First-principles data

monoclinic HfO$_{2}$ (space group No. 14), defect pair of a Nb-for-Hf substitution and a N-for-O substitution (NbHf–NO) | HSE (remark: N_O–Nb_Hf(+6) may not be converged; N_O(+5) may not be converged) | E$_{bind}$ (> 0 is attractive) for (N$_{O}$-Nb$_{Hf}$)$^{••••••}$ formed from N$_{O}^{•••••}$ + Nb$_{Hf}^{•}$: -0.87 eV